Computed values

1. tetragonal AgBaGa3 in I4mm, tetragonal, [001], [100] shear strain component = +2.25%: r2SCAN meta-GGA density of states N(E) averaged over approximately E_F ± 0.2 eV 0.400 states/eV per atom, strain energy 1.390 meV per atom, stress in shear 0.804 GPa
2. hexagonal KSbSn in P63mc, hexagonal: PET-MAD-S 1.6 (machine-learned potential) formation energy per atom -0.45 eV per atom
3. BiCrS4, 2D sheet: r2SCAN meta-GGA work function 6.55 eV
4. cubic AsAuSb in P213, cubic, under an applied pressure of 1 GPa: HSE12s density of states N(E) averaged over approximately E_F ± 0.4 eV 0.344 states/eV per atom